[optB86b-vdW+SOC] AlCu10In (P-62m, No. 189): computed band gap = 0.00 eV